Computed values

| crystal | symmetry | system | functional | filled surface states above valence top [eV] | tensile surface stress averaged over directions [N/m] |
|---|---|---|---|---|---|
| Cs$_3$B$_{12}$H$_{12}$Cl | R-3m, no. 166 | (10-11) slab, top layer half a layer of Cs$_2$Cl, then H | DFT (r2SCAN) | 0.16 | -0.2 |